crystal  symmetry  functional  result
C12H8FeMoN2O4  P21/m, monoclinic  r2SCAN + spin-orbit coupling  orbital moments (spins along [−0.35 0 1], Fe) 0.059 μB; orbital moments (spins along [1 0 0.38], Fe) 0.017 μB
Cu9Pd2Rh  P4/mmm, tetragonal  DFT-r2SCAN  states at the Fermi level per eV per atom of its element (Rh 4d) 1.33; states at the Fermi level per eV per atom of its element (Pd 4d) 0.21; states at the Fermi level per eV per atom of its element (Cu 3d) 0.23
BeK2S2  Ibam, orthorhombic  DFT-HSE06  calculated least direct gap 4.52 eV; calculated band gap with spin-orbit coupling 4.31 eV
LuTeI  P3m1, trigonal  r2SCAN+rVV10  formation energy -1.50 eV per atom
ZnCd2MgSe4  I-4, tetragonal  r2SCAN+rVV10 shifted to the HSE06 gap  calculated onset above band gap 0.03 eV; onset of direct absorption at 10 per μm 3.47 eV; direct absorption at 589 nm 0.00 per μm; efficiency of an ideal solar cell 0.5 μm thick by direct absorption 16.8 %
Al10Mn2Ce  Cmcm, orthorhombic  DFT-r2SCAN  formation energy -0.30 eV per atom
gadolinium polonide  P-6m2, hexagonal  r2SCAN+rVV10  plasma frequency 1.42 eV; rms Fermi velocity 4.48 ×10⁵ m/s; resistivity times mean free path 116 ×10⁻¹⁶ Ω m²; lowest plasma frequency 1.31 eV; highest plasma frequency 1.62 eV; resistivity times mean free path along best axis 93.2 ×10⁻¹⁶ Ω m²
ZrMgK2Se4  P2/m, monoclinic  r2SCAN+rVV10  calculated band gap 1.12 eV
BiCuBaSb  P4/nmm, tetragonal  r2SCAN+rVV10  wavelength (dip in reflectance) 510 nm; reflectance (dip in reflectance) 26 %
Al2MoV5  P-4m2, tetragonal  DFT-r2SCAN  mean Bader charge (V) 0.28 e; mean Bader charge (Mo) -1.38 e; mean Bader charge (Al) -0.01 e
CuRhSc3  Cmcm, orthorhombic  DFT-r2SCAN  nearest neighbours (Sc–Rh) 2.75 Å; nearest neighbours (Sc–Cu) 2.77 Å
ZrMn3Ba4O12  R-3m, rhombohedral  r2SCAN+U shifted to the HSE06 gap  refractive index at long wavelengths 2.20; electronic permittivity 4.83; refractive index at 589 nm 2.28; birefringence at long wavelengths 0.094; birefringence at 589 nm 0.114; Abbe number 20
GaCuFeTi  F-43m, cubic  DFT-r2SCAN  volume 13.1 Å³ per atom
ZrHfSbP  P-3m1, trigonal  DFT-r2SCAN  elastic constant (C11) 189 GPa; elastic constant (C12) 77.6 GPa; elastic constant (C13) 94.9 GPa; elastic constant (C33) 213 GPa; elastic constant (C44) 116 GPa; elastic constant (C14) -1.0 GPa
GaRh3Mg3  Cmmm, orthorhombic  DFT-r2SCAN  shear modulus 56.7 GPa; Young's modulus 144 GPa; Poisson ratio 0.27; density 6.60 g/cm³; hydrostatic bulk modulus 106 GPa; universal anisotropy index 0.09
KMgP  P4/nmm  DFT-r2SCAN  distance to the next valence band 0.00 eV
NbPd12Zn3  P4/mmm  DFT-r2SCAN  permittivity at 633 nm (ε1) -9.8; permittivity at 633 nm (ε2) 29
Rh2LaCa  P4/mmm, tetragonal  DFT-r2SCAN  colour CIELAB (L*) 75; colour CIELAB (a*) 2; colour CIELAB (b*) 5; colour CIELAB (C*) 6
SrPdGa  Pnma  DFT-r2SCAN  absorption of a small sphere in water (400 to 700 nm) 27 μm²/μm³; absorption of a small sphere in water (700 to 1350 nm) 6.5 μm²/μm³
TlSr  Pm-3m, cubic  DFT-r2SCAN  unscreened plasma energy of free electrons 5.77 eV; lowest plasmon 6.71 eV; plasmonic quality −ε1/ε2 at 633 nm 1.6; sunlight absorbed by an opaque piece 29 %; daylight through a 10 nm film 50 %; mean interband ε2 from 800 to 2500 nm 23
ScPaTe4  C2/m  r2SCAN+rVV10  calculated least direct gap with spin-orbit coupling 0.68 eV
RhFr4O4  C2/m, monoclinic  r2SCAN+rVV10  hole mass (normal to the bc plane) 13 m_e; hole mass (along c) 20 m_e; hole mass (along b) 39 m_e
KNaLi2(SO4)2  P212121  DFT-r2SCAN  volume 12.9 Å³ per atom
LaMg2PtGa  I4mm  DFT-r2SCAN  states at the Fermi level 0.62 per eV per atom
CuIrCoGe  F-43m, cubic  DFT-r2SCAN  states at the Fermi level 0.27 per eV per atom
PtLaO3  P21/m, monoclinic  DFT-r2SCAN  mean Bader basin volume (La) 17.7 Å³; mean Bader basin volume (Pt) 18.5 Å³; mean Bader basin volume (O) 12.1 Å³
NbSn6OF15  Cc, monoclinic  DFT-r2SCAN  distance to the next valence band 0.10 eV
Al5Fe5Y2  Pmmm, orthorhombic  DFT-r2SCAN  bulk modulus 102 GPa
LaInSnGe  Pmmm  DFT-r2SCAN  nearest neighbours (In–Sn) 3.22 Å; nearest neighbours (La–Ge) 3.22 Å
Ir5AgS8  F-43m, cubic  DFT-r2SCAN  bulk modulus 133 GPa
In2Li3Na3F12  Ia-3d, cubic  DFT-r2SCAN  mean Bader charge (Na) 0.91 e; mean Bader charge (Li) 0.91 e; mean Bader charge (In) 2.18 e; mean Bader charge (F) -0.82 e
RuY7I12  R-3, rhombohedral  r2SCAN+rVV10  hydrostatic bulk modulus 21.2 GPa